Crystal  Space group  Case  Functional  Remark  Result
K2IrBr6  Fm-3m  neutral Ir vacancy, 36-atom cell, from the pure elements  HSE06  doubtful: it includes the strain energy of another functional's geometry  formation energy E_f 6.52 eV
La2Zn2In  P4/mbm, no. 127  neutral La on the In site, 30-atom cell  r²SCAN+D3(BJ)+SOC  -  DOS near E_F (about ±0.4 eV) 0.787 states/eV per atom
In5GaP3As3  Pmm2, no. 25  neutral In vacancy (site 4 of 5), 24-atom cell, from the pure elements  r²SCAN  -  formation energy E_f 3.90 eV
Cs4Sn2BrCl3I4  C2/m, no. 12  -  r²SCAN  -  conduction-band effective mass 0.25 mₑ
HgZn7S7Te  Pm, no. 6  Zn-site Ag (site 7 of 7), 1 in 14  PBEsol  doubtful  net spin magnetization integrated over the cell 0.094 μB; max. atomic spin moment m_s 0.016 μB
BaAuGe  P2_13, no. 198  Au-site Pt, 25% Pt  r²SCAN+SOC  -  DOS near E_F (about ±0.4 eV) 0.446 states/eV per atom
SbTeSe  C2/m, no. 12  (100)-oriented surface, 18.8 Å film  HSE06  doubtful: it includes the strain energy of another functional's geometry  surface formation energy 0.32 J m-2
CsScTl2Cl6  R3  -  HSE06  -  calculated widest band gap in the vicinity of the Fermi level 4.696 eV; calculated gap between the highest occupied and lowest unoccupied levels 4.696 eV
BeCuS2  P-4m2  -  MACE-MPA-0 (machine-learned potential)  -  volume per atom 16.3 Å³/atom
BeCdSn2As4  I-4, no. 82  (100)-oriented surface, 8.7 Å film  r²SCAN  -  E_vac − E_VBM 4.85 eV
Hf6In2N  P-3m1  -  r²SCAN  -  DOS near E_F (about ±0.2 eV) 0.817 states/eV per atom
SrMgPd  -  film, in (100) orientation,, about 8 Å thick, with Si for the outermost Pd  r²SCAN  -  DOS near E_F (about ±0.2 eV) 0.542 states/eV per atom
Hf2Bi3Sb3  Cm  -  SCAN  -  DOS near E_F (about ±0.4 eV) 0.463 states/eV per atom
Ta4Ti3C7  R3m, no. 160  -  vdW-DF2  doubtful: it includes the strain energy of another functional's geometry  formation energy from the elements -0.72 eV/atom
ZrV4Ru5  P4/mmm, no. 123  neutral Zr vacancy, 40-atom cell  HISS  -  DOS near E_F (about ±0.4 eV) 0.807 states/eV per atom
SnTe2  R-3m, no. 166  freestanding sheet, 1 layer  LDA  -  work function Φ 5.22 eV
NiNb2S6  C2/m, no. 12  neutral Nb self-interstitial, 27-atom cell  HSE06  -  DOS near E_F (about ±0.4 eV) 0.193 states/eV per atom
MgZn5SSe5  Cm, no. 8  Zn-site Ga (site 1 of 5), 1 in 15  PET-OMat-S+D3(BJ) (machine-learned potential)  -  substitutional energy 0.76 eV
Sr2Ag  C2/m  Ba substituting for Sr (3-fold site), 1 in 24  PBEsol  -  substitutional energy 0.10 eV
Mg2Sc3Pd4  P-3m1  (10-10) surface, 7.9 Å film  rev-vdW-DF2  -  DOS near E_F (about ±0.2 eV) 0.826 states/eV per atom
SrNi4SbAs2  P4/mmm, no. 123  neutral Ni on the As site, 32-atom cell, from the pure elements  SOGGA  doubtful: it includes the strain energy of another functional's geometry  formation energy E_f 2.19 eV
Na3Li2SbO5  Cm, no. 8  -  N12  -  excess enthalpy over a mechanical mixture of C2/m Li5SbO5 and C2/m Na5SbO5 34.87 meV/atom
CuGaSiSe4  I-4, no. 82  -  r²SCAN  -  unit cell dimension a 5.629 Å; unit-cell edge length c 10.28 Å
Ca4MgAg5  P4/mmm, no. 123  Ca-site Sr (8-fold site), 1 in 16  PBEsol  -  substitutional energy 0.22 eV
LaScAu4In2  R-3m, no. 166  Au-site Pd (14-fold site), 1 in 16  r²SCAN  -  unit cell dimension a 4.792 Å; unit-cell edge length c 25.77 Å; average distance from the impurity site to the 14 nearest atoms 3.109 Å; relative change in mean atomic volume -0.325 %
Ga2Al4AsSb5  Pmm2  -  HSE06  -  calculated widest band gap in the vicinity of the Fermi level 1.261 eV; calculated gap between the highest occupied and lowest unoccupied levels 1.261 eV
CsTlF2  C2/m, no. 12  (001)-oriented surface, 16.2 Å film  HSE06  -  CBM depth below vacuum 1.34 eV
Al4HfZr2C6  R3m  Cd substituting for Al (site 2 of 4), 1 in 16  PBEsol  -  DOS near E_F (about ±0.4 eV) 0.180 states/eV per atom
NaPSe3  C2/m, no. 12  (010)-oriented surface, 15.3 Å film  HSE06  -  CBM depth below vacuum 2.95 eV
HfW2MoSi7As  Cmmm  far pair  PBEsol  -  DOS near E_F (about ±0.4 eV) 0.279 states/eV per atom
Y8FeGa2  C2/m, no. 12  (110)-oriented surface, 14.3 Å film  r²SCAN  -  calculated band gap 0.00 eV
Ge2BiSb3Te8  Cm, no. 8  neutral Te vacancy (site 4 of 8), 42-atom cell  r²SCAN  -  calculated gap between the highest occupied and lowest unoccupied levels 0.000 eV